Calculated properties

crystal, space group, theory, formation energy from the elements [eV per atom]
Zr2C, P-3m1, r2SCAN, -0.7